With DFT (PBE), we obtain for the (11-20) face of ZnGaInO4 (R3m) (film 8.4 angstroms in thickness) a surface energy of 0.96 J/m2.

Calculations on the (11-20) face of ZnHgSeTe (R3m) (film 6.5 angstroms in thickness) with DFT (r2SCAN) yield a surface energy of 0.27 J/m2.

Calculations on the (110) face of AgSe (F-43m) (film 6.3 angstroms in thickness) with DFT (PBE) yield a surface energy of 0.30 J/m2.

Calculations on the (0001) face of ordered In0.25Al0.75 (P6_3/mmc) (film 10.3 angstroms in thickness) with RPBE (remark: doubtful: it includes the strain energy of another functional's geometry) yield a surface energy of 0.50 J/m2.

With AM05, we obtain for the (100) surface of marcasite-type RuAs2 (Pnnm) (13.7 Å film) (remark: doubtful: it includes the strain energy of another functional's geometry) a surface energy of 2.18 J/m2.

With DFT (PBEsol), we obtain for the (110) face of B2 AlCo (film 10.0 angstroms in thickness) a surface energy of 2.43 J/m2.

Calculations on the (11-20) face of AlB2-type TiB2 (P6/mmm) (film 6.0 angstroms in thickness) with DFT (r2SCAN) yield a surface energy of 4.13 J/m2.

With Stillinger-Weber (force field), we obtain for the (11-20) face of HgCdSSe (R3m) (film 8.5 angstroms in thickness) a surface energy of 0.72 J/m2.